Calculated properties

Sr5Sn2 (Ibam) by r²SCAN → calculated fundamental gap including spin–orbit effects 0.00 eV